Calculated properties

Compound & System & Theory & Remark & ¹⁷O quadrupolar coupling constant C_Q [MHz] \\
\hline
amorphous-phase InGaZnO₄ & O atom (bonded to 2 In, 1 Ga and 1 Zn; 2.90 Å from the defect) at an O vacancy holding two H (charge 0; as two H on metals; the missing O was bonded to 2 In and 1 Ga; nearest metals In at 2.0 Å, Ga at 2.0 Å, In at 2.9 Å, Ga at 3.6 Å and Ga at 3.9 Å) & LAK on r2SCAN geometries & such values missed their lab check; a learned potential made the glass; includes a lasting rearrangement of the glass & 3.12 \\